Simulation summary

- sapphire (Al2O3), N-C pair (N_O–C_Al), charge +1, spin 1/2, about C1 symmetry, nucleus: Al with 5 O at 1.84 to 1.97 Å and 1 N at 2.05 Å, 2.05 Å from the atom with the most spin: HSE06 (remark: this charge is never the stable one; the isotropic part lacks core polarization) ²⁷Al principal hyperfine constant A_ii (smallest in magnitude) -10.1 MHz, aluminum-27 A-tensor principal value ranked second by magnitude -14.0 MHz, largest-magnitude principal component of A(²⁷Al) -14.1 MHz